Simulation summary

We ran rev-vdW-DF2//r2SCAN+rVV10 on the reaction O-Zr(NMe2)3* + N2H4 → O-Zr(NMe2)2(NHNH2)* + HNMe2 (co-reactant's ligand exchange; following O-H* + Zr(NMe2)4 → O-Zr(NMe2)3* + HNMe2; the grafted Zr is bonded to one O and one OH of the surface) on low-cristobalite SiO2(101) carrying 4.9 single (Q³) SiOH groups per 100 Å² (A_cell = 1.63 nm²) (remark: r2SCAN+rVV10 missed its lab check on barriers; a barrierless path may exist; the starting surface has a lower form) and found that its activation energy from the adsorbed state is 0.67 eV and its relative energy of the TS (separated reactants = 0) is -0.19 eV.